Calculated properties

Crystal & Space group & System & Functional & Remark & Result \\
\hline
Ni₂AuIn & No. 123 & - & optB88-vdW & - & volume 14.8 Å³/atom \\
YSc₂Rh₃Ni₃In₃ & No. 44 & - & SevenNet-l3i5 (machine-learned potential) & - & bulk modulus 122 GPa \\
GaB₂NAs₂ & No. 156 & at a pressure of 1.5 GPa & PBE0 & - & calculated smallest direct gap 1.604 eV \\
Ni₅Pb & No. 65 & same cell size and shape as Ni₅Ge & SevenNet-l3i5 (machine-learned potential) & - & lowest optical phonon at the zone centre (negative if imaginary) 98.26 cm⁻¹ \\
C11b Zr₂Pd & - & - & vdW-DF-cx & - & density of states within about 0.2 eV of the Fermi level 0.698 states/eV per atom; mean Fermi velocity 4.109 10⁵ m/s \\
Se4I4Br3Cl & P1 & - & LDA & doubtful: it includes the strain energy of another functional's geometry & energy of mixing from SeICl and SeIBr in the P1 structure 3.693 meV/atom \\
Ti₂GaN & No. 160 & - & MACE-MPA-0 (machine-learned potential) & without LO-TO splitting & top optical phonon 513 cm-1 \\
KNa4CuO2Se & P4/mmm & - & r²SCAN & - & static permittivity 7.5 \\
MoRuAu & No. 107 & - & LAK & - & energy of formation 0.24 eV/atom \\
Ca2Pt5AuAl4 & Cmmm & -0.75% uniaxial strain along [001] & HSE12 & doubtful & density of states within about 0.4 eV of the Fermi level 0.222 states/eV per atom \\
LiAgAl₂TeSe₃ & No. 8 & - & LDA & doubtful: it includes the strain energy of another functional's geometry & energy of formation -0.70 eV/atom \\
W2CSe2 & R-3m & - & LDA & - & density of states within about 0.2 eV of the Fermi level 0.390 states/eV per atom \\
AuPSeS & No. 1 & - & r²SCAN+D3(BJ) & doubtful & hole mass (harmonic mean over directions) 0.803 m_e \\
AlSnS₂ & No. 140 & - & PBEsol & - & energy of formation -0.73 eV/atom \\
SiF₄ & No. 217 & at a pressure of 8 GPa & HSE06+D3 & without LO-TO splitting & top optical phonon 995 cm-1 \\
RuPtAl₂ & No. 47 & - & optB88-vdW & - & energy of formation -0.90 eV/atom \\
Pd₂InAl & No. 123 & - & HSE06 & - & elastic constant C33 185.4 GPa; elastic constant C44 61.81 GPa; Poisson's ratio (Hill average) 0.343; longitudinal speed of sound in a polycrystal 4.722 km/s; transverse speed of sound in a polycrystal 2.307 km/s; elastic Debye temperature 307.1 K \\
SrCaCl₄ & No. 123 & - & r²SCAN & - & density 2.784 g/cm³; mean distance to the nearest neighbour 2.945 Å; mean distance from Sr to its 8 nearest neighbours 3.000 Å; mean distance from Ca to its 8 nearest neighbours 2.933 Å \\
Pd₅AgSi & No. 123 & - & MS-PBEl & - & energy of formation -0.34 eV/atom \\
NiAlP & No. 216 & - & PBEsol & - & energy of formation -0.58 eV/atom \\
YAgSSe & No. 35 & +0.75% axial strain in the [010] direction & PBEsol & doubtful & static permittivity 18.6 \\
YScIn₂N₄ & No. 99 & +1% (001) biaxial strain & r²SCAN & - & energy relative to the unstrained cell 2.284 meV/atom; mean in-plane stress, positive in tension 2.774 GPa \\
AsTeS₂ & No. 1 & - & rVV10 & doubtful & mean electron mass 0.25 m_e \\
alpha-quartz GeO2 & P3121 & - & HSE06 & - & lowest optical phonon at the zone centre (negative if imaginary) 117.2 cm⁻¹ \\